Formula  Symmetry  System  Functional  Remark  Result
Si(001)-2×1 with Cl termination  -  reaction BH3(g) + Cl* → BH2* + HCl(g) (exchange with a surface group; the two bonds swap partners) at a surface Si atom, simulation box cross-sectional area: 2.36 nm2  transition-state theory on HSE06-D3(BJ)//r²SCAN+rVV10  not checked against measurements  log10 of the reaction rate per free site (s⁻¹) from the gas phase at 1 Torr and 400 °C -8.7; log10 of the reaction rate per free site (s⁻¹) from the gas phase at 1 Torr and 600 °C -6.0; log10 of the reaction rate per free site (s⁻¹) from the gas phase at 1 Torr and 800 °C -4.3; log10 of the reaction rate per free site (s⁻¹) from the gas phase at 1 Torr and 1000 °C -3.0
gas-phase reaction AuMe3(PF3) → AuMe3 + PF3  -  -  PBE0-D3(BJ)  this method missed its lab check  bond dissociation enthalpy at 298 K 115.6 kJ mol⁻¹; reaction entropy at 298 K and 1 bar 162 J/(mol K)
NiSi2 (nickel disilicide)  Fm-3m  (110) surface  r²SCAN+rVV10//rev-vdW-DF2  not checked against measurements  surface energy per unit area 1.50 J/m^2
gaseous SbBr2⁺  -  singlet, cation of: antimony dibromide  ωB97X-D3(BJ)  -  zero-point vibrational energy (ZPVE) 0.046 eV
θ-aluminium oxide  C2/m  nearest-neighbor V_O–Cl_O pair, ground-state configuration along the migration path  r²SCAN  not checked against measurements  defect relaxation volume in charge state +3 at E_F = E_VBM 11.3 Å^3; relaxation volume (charge state +3, electron reservoir at the CBM) 32.9 Å^3
C (carbon)  Fd-3m  Cu_C, defect charge -1, spin magnetic moment 2 μ_B  GGA-PBEsol  rough, as its spin state depends on the k-points  minimum copper–carbon separation r_min 1.76 Å; spring constant for stretching between copper and the closest carbon atom 24.5 eV/Å²; distance from Cu to each of its 2nd to 4th closest C neighbours 1.78 Å; bond-stretching force constant between copper and each of its 2nd to 4th closest carbon atoms 19.7 eV/Å²
Σ35 (513)[11-2] symmetric tilt grain boundary in fcc Ag  -  -  PBEsol + Landauer transport  the same calculation in r2SCAN missed its lab check  RA product 0.102 fΩ m²; R̄ 8.27 %; Landauer G/A 0.8141 ×10¹⁵ S/m²
wurtzite aluminium nitride  -  Cr_i, ground-state configuration along the migration path  r²SCAN  the supercell may bias an open shell's anisotropy; not checked against measurements  P_min (q = 0), lowest principal value of the elastic dipole tensor P_ij (P > 0 for expansion) 4.0 eV; median of the three elastic dipole tensor eigenvalues for the defect with charge 0 (positive when the crystal tends to expand) 14.9 eV; maximum eigenvalue of the elastic dipole tensor P_ij for q = 0 (positive = expansive) 14.9 eV
dissociation of SiH2* into SiH* and H* on the Si-terminated TiSi(210) surface (lattice parameters b < c < a)  -  -  harmonic transition-state theory on optB88-vdW//rev-vdW-DF2  the same calculation in rev-vdW-DF2 missed its lab check on barriers  decadic logarithm of the forward rate coefficient in s⁻¹ at 200 °C 7.3; decadic logarithm of the forward rate coefficient in s⁻¹ at 300 °C 8.4; decadic logarithm of the forward rate coefficient in s⁻¹ at 400 °C 9.2; log10 of the site-normalized backward rate constant in s⁻¹ at unit coverages, 300 °C 10.3
CH3CH2CH2(ads) → CH3CHCH2(ads) + H(ads) on the Mo(111) surface  -  -  rev-vdW-DF2  not checked against measurements  reaction energy E_rxn, non-interacting separate adsorbates -0.40 eV
helium–nickel neutral-atom pair in isolation  -  most stable electronic state found within the spin-unrestricted approach  scalar-relativistic LDA  unlike r2SCAN's  N↑ − N↓ at 1.5 Å separation 0.00; N↑ − N↓ at 1.6 Å separation 0.00
interstitial N at the metastable form of the coincidence interface of C54 TiSi2(001) with N-terminated wurtzite AlN(000-1)  -  1 solute per 0.79 nm², 4:9 surface-cell coincidence, twist 0.1°, AlN strain 2.5% and 1.9%, axes set so that a < b < c  r²SCAN  not checked against measurements; an idealized interface, with no sites tried inside the AlN; the clean interface may be only metastable; the conductor would break within itself first; includes a transfer of charge that parted faces wouldn't have  bulk-to-free-surface segregation energy of an interstitial solute, bulk TiSi2 to AlN fracture surface (negative ⇒ segregation favoured) -0.90 eV
gas-phase dissociation W(NtBu)2(NMe2)2 → W(NtBu)(NMe2)2 + NtBu  -  -  r²SCAN-D4//ωB97X-D3(BJ)  not checked against measurements  0 K bond dissociation energy 5.42 eV
InGaZnO4 in a low-density amorphous state at 4.75 g/cm³  -  Ga atom (bonded to 4 O at 1.82 to 1.86 Å), undefected host, quenched structure no. 7  HSE06 on r²SCAN geometries  such values missed their lab check; a learned potential made the glass; the sign means little, as η is near 1  ⁷¹Ga quadrupolar coupling constant C_Q -10.7 MHz
Cr3Si-type trimolybdenum silicide  -  -  r²SCAN with spin–orbit coupling + Boltzmann transport  the same calculation in r2SCAN missed its lab check  electron mean free path λ at 295 K, from the ρλ product and the phonon-limited resistivity 7.33 nm; current-weighted electron mean free path at 295 K 7.64 nm
reaction Si(OH)3-SiH3 + F⁻ (Si-Si cleavage, aqueous, Si cluster model)  -  6 extra explicit H2O, [etchant] = 1 M, associative pathway  r²SCAN-D4/SMD//B3LYP-D4  this method missed its lab check; the change with temperature is unreliable  log10(k_Eyring/s⁻¹) per bond at 80 °C with 1 mol/L etchant 5.0